Calculations on a stack of α-In2Se3-type Ga2Se3 (fourfold side down), α-In2Se3-type Ga2Se3 (fourfold side up) and α-In2Se3-type Ga2Se3 (fourfold side down) (bottom to top) in AbBcA BcAaB AbBcA stacking (sites labeled bottom to top, uppercase for anions and lowercase for cations) with r²SCAN+rVV10 (remark: not checked against measurements) yield a V_2 − V_1 (mean electrostatic potential at each layer's atoms, layers numbered from the bottom) of 5.3 mV, an interlayer charge transfer (electrons moving from layer 1 up to layer 2) of -0.01 ×10¹² cm⁻², a V_3 − V_2 (mean electrostatic potential at each layer's atoms, layers numbered from the bottom) of -10.5 mV and an interlayer charge transfer (electrons moving from layer 2 up to layer 3) of 0.04 ×10¹² cm⁻².
Calculations on a 5-layer stack of MoS2 in AbA CaC BcB CaC AcA stacking (sites labeled bottom to top, uppercase for anions and lowercase for cations) with LDA (remark: not checked against measurements) yield a V_2 − V_1 (mean electrostatic potential at each layer's atoms, layers numbered from the bottom) of 96.0 mV, a V_3 − V_2 (mean electrostatic potential at each layer's atoms, layers numbered from the bottom) of 81.2 mV, a V_4 − V_3 (mean electrostatic potential at each layer's atoms, layers numbered from the bottom) of -81.5 mV and a V_5 − V_4 (mean electrostatic potential at each layer's atoms, layers numbered from the bottom) of -15.3 mV.
With optB86b-vdW, we obtain for a 5-layer stack of WSe2 in AbA BcB CaC AbA CaC stacking (sites labeled bottom to top, uppercase for anions and lowercase for cations) (remark: not checked against measurements) a V_2 − V_1 (mean electrostatic potential at each layer's atoms, layers numbered from the bottom) of -41.2 mV, a V_3 − V_2 (mean electrostatic potential at each layer's atoms, layers numbered from the bottom) of -50.8 mV, a V_4 − V_3 (mean electrostatic potential at each layer's atoms, layers numbered from the bottom) of -49.2 mV and a V_5 − V_4 (mean electrostatic potential at each layer's atoms, layers numbered from the bottom) of 39.3 mV.
Calculations on a 3-layer stack of MoSi2N4 in AbBcBbA BcCaCcB CaAbAaC stacking (sites labeled bottom to top, uppercase for anions and lowercase for cations) with rev-vdW-DF2 with spin-orbit coupling (remark: not checked against measurements) yield a V_2 − V_1 (mean electrostatic potential at each layer's atoms, layers numbered from the bottom) of 136.8 mV and a V_3 − V_2 (mean electrostatic potential at each layer's atoms, layers numbered from the bottom) of 131.7 mV.
With r²SCAN+rVV10, we obtain for a 3-layer stack of BN in Ab Bc Ca stacking (sites labeled bottom to top, uppercase for anions and lowercase for cations) (remark: not checked against measurements) a V_2 − V_1 (mean electrostatic potential at each layer's atoms, layers numbered from the bottom) of 140.0 mV, an interlayer charge transfer (electrons moving from layer 1 up to layer 2) of -3.23 ×10¹² cm⁻², a V_3 − V_2 (mean electrostatic potential at each layer's atoms, layers numbered from the bottom) of 95.1 mV and an interlayer charge transfer (electrons moving from layer 2 up to layer 3) of -2.92 ×10¹² cm⁻².
Calculations on the AbA BcB CaC AbA BcB CaC AbA polytype of 7-layer WS$_2$ (sites labeled bottom to top, uppercase for anions and lowercase for cations) with HSE06 on r²SCAN+rVV10 geometries (remark: not checked against measurements) yield a V_2 − V_1 (mean electrostatic potential at each layer's atoms, layers numbered from the bottom) of -41.5 mV, a V_3 − V_2 (mean electrostatic potential at each layer's atoms, layers numbered from the bottom) of -49.2 mV, a V_4 − V_3 (mean electrostatic potential at each layer's atoms, layers numbered from the bottom) of -49.8 mV, a V_5 − V_4 (mean electrostatic potential at each layer's atoms, layers numbered from the bottom) of -49.8 mV, a V_6 − V_5 (mean electrostatic potential at each layer's atoms, layers numbered from the bottom) of -49.7 mV and a V_7 − V_6 (mean electrostatic potential at each layer's atoms, layers numbered from the bottom) of -54.3 mV.
With HSE06 on r²SCAN+rVV10 geometries, we obtain for a 4-layer stack of InSe in AbbA BccB CbbC BccB stacking (sites labeled bottom to top, uppercase for anions and lowercase for cations) (remark: not checked against measurements) a V_2 − V_1 (mean electrostatic potential at each layer's atoms, layers numbered from the bottom) of 12.9 mV, a V_3 − V_2 (mean electrostatic potential at each layer's atoms, layers numbered from the bottom) of -0.5 mV and a V_4 − V_3 (mean electrostatic potential at each layer's atoms, layers numbered from the bottom) of -12.9 mV.
Calculations on a stack of α-In2Se3 (fourfold side down), α-In2Se3 (fourfold side up) and α-In2Se3 (fourfold side down) (bottom to top) in AbBcA CbAaC BcCaB stacking (sites labeled bottom to top, uppercase for anions and lowercase for cations) with r²SCAN+rVV10 (remark: not checked against measurements) yield a V_2 − V_1 (mean electrostatic potential at each layer's atoms, layers numbered from the bottom) of -12.8 mV, an interlayer charge transfer (electrons moving from layer 1 up to layer 2) of 0.69 ×10¹² cm⁻², a V_3 − V_2 (mean electrostatic potential at each layer's atoms, layers numbered from the bottom) of -12.5 mV and an interlayer charge transfer (electrons moving from layer 2 up to layer 3) of -0.28 ×10¹² cm⁻².
Calculations on a 4-layer stack of H-MoTe2 in AbA CaC AbA BaB stacking (sites lettered from the bottom, anions in capitals) with optB86b-vdW (remark: not checked against measurements) yield a V_2 − V_1 (mean electrostatic potential at each layer's atoms, layers numbered from the bottom) of 60.4 mV, a V_3 − V_2 (mean electrostatic potential at each layer's atoms, layers numbered from the bottom) of -51.4 mV and a V_4 − V_3 (mean electrostatic potential at each layer's atoms, layers numbered from the bottom) of -10.6 mV.
Calculations on 4 ML MoSe$_2$ with layer sequence (AbA)(BcB)(AbA)(BaB) (sites labeled bottom to top, uppercase for anions and lowercase for cations) with LDA (remark: not checked against measurements) yield a V_2 − V_1 (mean electrostatic potential at each layer's atoms, layers numbered from the bottom) of -49.7 mV, a V_3 − V_2 (mean electrostatic potential at each layer's atoms, layers numbered from the bottom) of 62.5 mV and a V_4 − V_3 (mean electrostatic potential at each layer's atoms, layers numbered from the bottom) of -12.7 mV.
With r²SCAN+rVV10, we obtain for a 3-layer stack of GaS in AbbA CaaC AccA stacking (sites labeled bottom to top, uppercase for anions and lowercase for cations) (remark: not checked against measurements) a V_2 − V_1 (mean electrostatic potential at each layer's atoms, layers numbered from the bottom) of 17.1 mV, an interlayer charge transfer (electrons moving from layer 1 up to layer 2) of -0.55 ×10¹² cm⁻², a V_3 − V_2 (mean electrostatic potential at each layer's atoms, layers numbered from the bottom) of -6.2 mV and an interlayer charge transfer (electrons moving from layer 2 up to layer 3) of 0.03 ×10¹² cm⁻².
With rev-vdW-DF2, we obtain for a 3-layer stack of GaSe in AbbA BaaB AbbA stacking (sites labeled bottom to top, uppercase for anions and lowercase for cations) (remark: not checked against measurements) a V_2 − V_1 (mean electrostatic potential at each layer's atoms, layers numbered from the bottom) of 11.3 mV and a V_3 − V_2 (mean electrostatic potential at each layer's atoms, layers numbered from the bottom) of -11.3 mV.